Computed values

Q: What does r2SCAN meta-GGA give for Cu8H (space group P-3m1)?
A: The width of the hyperbolic range of photon energy is 0.00 eV, the chroma C* is 2, the lightness L* is 83, the redness a* is 1, the yellowness b* is 1 and the least plasma energy over polarisations is 7.57 eV.

Q: What does r2SCAN meta-GGA give for Hf3C2Cl2 (space group R-3m)?
A: The width of the hyperbolic range of photon energy is 1.08 eV, the chroma C* is 9, the lightness L* is 63, the redness a* is -2, the yellowness b* is 9 and the least plasma energy over polarisations is 0.38 eV.

Task: estimate the r2SCAN meta-GGA result for In2MoS2 (space group P-6m2).
Answer: width of the hyperbolic range of photon energy 0.00 eV, chroma C* 12, lightness L* 78, redness a* 6, yellowness b* 10 and least plasma energy over polarisations 3.20 eV

Task: estimate the r2SCAN meta-GGA result for La2Zn17 (space group R-3m).
Answer: width of the hyperbolic range of photon energy 0.00 eV, chroma C* 2, lightness L* 86, redness a* -2, yellowness b* -1 and least plasma energy over polarisations 4.01 eV

Task: estimate the r2SCAN meta-GGA result for Cu7Ge2 (space group P-62m).
Answer: width of the hyperbolic range of photon energy 0.00 eV, chroma C* 3, lightness L* 85, redness a* -1, yellowness b* 3 and least plasma energy over polarisations 6.12 eV

Task: estimate the r2SCAN meta-GGA result for CsAu2Cd2 (space group I4/mmm).
Answer: width of the hyperbolic range of photon energy 0.00 eV, chroma C* 5, lightness L* 80, redness a* -5, yellowness b* 0.0 and least plasma energy over polarisations 4.56 eV

Task: estimate the r2SCAN meta-GGA result for La2AlBr3 (space group P-3m1).
Answer: width of the hyperbolic range of photon energy 0.02 eV, chroma C* 21, lightness L* 56, redness a* 11, yellowness b* 18 and least plasma energy over polarisations 0.01 eV

Q: What does r2SCAN+rVV10 give for Ag2Sn2Te3 (space group P21/c)?
A: The width of the hyperbolic range of photon energy is 0.00 eV, the chroma C* is 2, the lightness L* is 76, the redness a* is 2, the yellowness b* is -1 and the share of sunlight that a flat surface absorbs is 49 %.

Task: estimate the r2SCAN+rVV10 result for Mg5InAs (space group P4/mmm).
Answer: width of the hyperbolic range of photon energy 0.00 eV, chroma C* 2, lightness L* 84, redness a* 0.00, yellowness b* -2 and least plasma energy over polarisations 5.16 eV

Task: estimate the r2SCAN meta-GGA result for Zr2SiAsSe2 (space group P-4m2).
Answer: width of the hyperbolic range of photon energy 0.08 eV, chroma C* 2, lightness L* 71, redness a* 0.00, yellowness b* -2 and least plasma energy over polarisations 1.60 eV

Q: What does r2SCAN+rVV10 give for Y15Bi4Mg5AsSe15 (space group R-3m)?
A: The width of the hyperbolic range of photon energy is 0.00 eV, the chroma C* is 16, the lightness L* is 43, the redness a* is 6, the yellowness b* is -15 and the least plasma energy over polarisations is 2.84 eV.

Task: estimate the r2SCAN+rVV10 result for IrPdPt (space group P-3m1).
Answer: width of the hyperbolic range of photon energy 0.00 eV, chroma C* 2, lightness L* 90, redness a* 0.00, yellowness b* 2 and least plasma energy over polarisations 5.62 eV

Task: estimate the r2SCAN meta-GGA result for Mg2TiWN4 (space group I-4m2).
Answer: width of the hyperbolic range of photon energy 0.92 eV, chroma C* 12, lightness L* 56, redness a* 11, yellowness b* 5 and least plasma energy over polarisations 1.94 eV

Task: estimate the r2SCAN meta-GGA result for Ca4GaSn3 (space group Pmm2).
Answer: width of the hyperbolic range of photon energy 0.60 eV, chroma C* 5, lightness L* 74, redness a* -4, yellowness b* -1 and least plasma energy over polarisations 0.95 eV

Task: estimate the r2SCAN meta-GGA result for 1T-Nb2CS2.
Answer: width of the hyperbolic range of photon energy 0.78 eV, chroma C* 6, lightness L* 66, redness a* -2, yellowness b* -5 and least plasma energy over polarisations 1.18 eV

Q: What does r2SCAN meta-GGA give for K2Au2Zn (space group I4/mmm)?
A: The width of the hyperbolic range of photon energy is 1.57 eV, the chroma C* is 3, the lightness L* is 65, the redness a* is 0.00, the yellowness b* is -3 and the least plasma energy over polarisations is 3.26 eV.

Q: What does r2SCAN meta-GGA give for TiMoRe2 (space group R3m)?
A: The width of the hyperbolic range of photon energy is 0.00 eV, the chroma C* is 2, the lightness L* is 80, the redness a* is 1, the yellowness b* is 2 and the least plasma energy over polarisations is 3.20 eV.

Task: estimate the r2SCAN meta-GGA result for Li2BaTb2Sc2Te6 (space group R-3m).
Answer: width of the hyperbolic range of photon energy 0.57 eV, chroma C* 26, lightness L* 45, redness a* 25, yellowness b* -6 and least plasma energy over polarisations 0.79 eV

Task: estimate the r2SCAN meta-GGA result for Y3GeS2 (space group P3112).
Answer: width of the hyperbolic range of photon energy 0.00 eV, chroma C* 4, lightness L* 61, redness a* 1, yellowness b* -3 and least plasma energy over polarisations 3.64 eV

Q: What does r2SCAN+D4 give for Y3N2 (space group R-3m)?
A: The width of the hyperbolic range of photon energy is 0.00 eV, the chroma C* is 15, the lightness L* is 58, the redness a* is 5, the yellowness b* is 14 and the least plasma energy over polarisations is 2.03 eV.

Task: estimate the r2SCAN meta-GGA result for CaCd2 (space group P63/mmc).
Answer: width of the hyperbolic range of photon energy 0.00 eV, chroma C* 6, lightness L* 88, redness a* -5, yellowness b* 4 and least plasma energy over polarisations 4.20 eV

Q: What does r2SCAN meta-GGA give for Cu37Ga9Si6 (space group R3m)?
A: The width of the hyperbolic range of photon energy is 0.00 eV, the chroma C* is 4, the lightness L* is 86, the redness a* is 0.00, the yellowness b* is 4 and the least plasma energy over polarisations is 3.30 eV.

Q: What does r2SCAN+rVV10 give for Pt3S4 (space group Fmmm)?
A: The width of the hyperbolic range of photon energy is 0.00 eV, the chroma C* is 10, the lightness L* is 62, the redness a* is 1, the yellowness b* is -10 and the least plasma energy over polarisations is 1.52 eV.

Task: estimate the r2SCAN meta-GGA result for LiSc2Cu (space group F-43m).
Answer: width of the hyperbolic range of photon energy 0.00 eV, chroma C* 8, lightness L* 83, redness a* 6, yellowness b* 5 and least plasma energy over polarisations 1.71 eV

Task: estimate the r2SCAN meta-GGA result for Sc4SbS2 (space group Cmcm).
Answer: width of the hyperbolic range of photon energy 0.00 eV, chroma C* 12, lightness L* 72, redness a* 0.00, yellowness b* 12 and least plasma energy over polarisations 1.79 eV

Task: estimate the r2SCAN meta-GGA result for LaTeS (space group P4/nmm).
Answer: width of the hyperbolic range of photon energy 1.57 eV, chroma C* 27, lightness L* 68, redness a* 6, yellowness b* 26 and least plasma energy over polarisations 1.22 eV

Task: estimate the r2SCAN meta-GGA result for TaCrGe (space group P-62m).
Answer: width of the hyperbolic range of photon energy 0.00 eV, chroma C* 2, lightness L* 78, redness a* -2, yellowness b* 0.0 and least plasma energy over polarisations 1.64 eV

Task: estimate the r2SCAN meta-GGA result for Mg4Hg2CdGa (space group I4/mcm).
Answer: width of the hyperbolic range of photon energy 0.00 eV, chroma C* 2, lightness L* 93, redness a* 0.00, yellowness b* 2 and least plasma energy over polarisations 6.08 eV

Q: What does r2SCAN+rVV10 give for Y4BiPdSe3 (space group R3m)?
A: The width of the hyperbolic range of photon energy is 0.00 eV, the chroma C* is 4, the lightness L* is 65, the redness a* is 0.00, the yellowness b* is 4 and the least plasma energy over polarisations is 2.14 eV.

Task: estimate the r2SCAN meta-GGA result for TiTa5C6 (space group C2/m).
Answer: width of the hyperbolic range of photon energy 0.00 eV, chroma C* 19, lightness L* 72, redness a* 9, yellowness b* 17 and least plasma energy over polarisations 6.99 eV

Q: What does r2SCAN+rVV10 give for Li3MgPt4Te4 (space group P-43m)?
A: The width of the hyperbolic range of photon energy is 0.00 eV, the chroma C* is 8, the lightness L* is 57, the redness a* is 4, the yellowness b* is 7 and the least plasma energy over polarisations is 4.96 eV.

Task: estimate the r2SCAN meta-GGA result for Mg3In3Ge2 (space group P63/mcm).
Answer: width of the hyperbolic range of photon energy 0.00 eV, chroma C* 1, lightness L* 93, redness a* 0.00, yellowness b* -1 and least plasma energy over polarisations 5.07 eV